Simulation summary

[BEEF-vdW] triclinic RbPH (P1), using the CsPH cell parameters: computed minimum direct band gap = 1.608 eV
[PBEsol] Li9NTe3 (Pm-3m): atomic volume = 16.9 Å³/atom
[SevenNet-0 (machine-learned potential)] trigonal CoNiRu (P3m1): ΔE_f = 0.15 eV atom⁻¹
[PET-MAD-S 1.6 (machine-learned potential)] orthorhombic Al4B3P7 (Imm2): ΔE_f = -0.40 eV atom⁻¹